bare (0001)-oriented ruthenium surface, N atom (in C6H14N; bonded to 2 C, and to Ru of the surface) of the adsorbed product of the step SiH3(NiPr2) → SiH3* + NiPr2*, adsorbed at an areal density of 0.99/nm² by r2SCAN ΔSCF on r2SCAN+rVV10 geometries (remark: its lab check passed, but had no case like this; the product may have lower forms) → nitrogen 1s electron binding energy below the Fermi level after calibration against a single experimental peak 397.15 eV
amorphous Si₃N₄ surface with 4.3 NH₂ and 4.3 NH groups per nm², surface N atom (bonded to H and Si, and to Hf of the adsorbate; 0.9 Å below the adsorbate-free surface's top heavy atom) beside the adsorbed product of the step N-H* + HfCl4 → N-HfCl3* + HCl, adsorbed at an areal density of 0.86/nm² by PBEsol ΔSCF on r2SCAN+rVV10 geometries (remark: its lab check passed, but had no case like this; one small patch, and a learned potential made the glass; the surface is metastable, as it has a lower form; the product may have lower forms) → N 1s XPS peak position on a binding-energy scale zeroed at the adsorbate-free surface's vacuum level and calibrated with one measured line 401.07 eV, binding energy offset of the nitrogen 1s photoemission peak from the substrate's own peak -0.10 eV
amorphous SiO₂ with 4.1 Si-CH₃ groups/nm², N atom (in a molecule with no bond to the surface; bonded to 2 C and Hf; one of 4 alike) of intact adsorbed Hf(NEtMe)4, adsorbed at an areal density of 0.69/nm² by r2SCAN ΔSCF on r2SCAN+rVV10 geometries (remark: its lab check passed, but had no case like this; one small patch, and a learned potential made the glass) → N 1s XPS peak position on a binding-energy scale zeroed at the adsorbate-free surface's vacuum level and calibrated with one measured line 402.09 eV